Simulation summary

HSE06 gives Os on Ti's site in rutile TiO2 (P42/mnm) (charge +2, spin 1, about C2h symmetry, nucleus: Os with 6 O at 1.87 to 1.95 Å, part of the defect and with the most spin) (remark: transition-metal guests' couplings missed their lab check; much of the isotropic part may be the PAW potential's error; the PAW potential made test molecules' isotropic parts too large; the orbital term is left out, and may be large; the isotropic part lacks core polarization; in a test radical the isotropic part was over 25% off the all-electron value) a principal value of A(¹⁸⁹Os) with the smallest absolute value of -244 MHz, an intermediate-magnitude principal value of the ¹⁸⁹Os hyperfine tensor of -353 MHz and a principal ¹⁸⁹Os hyperfine coupling constant of largest magnitude of -362 MHz.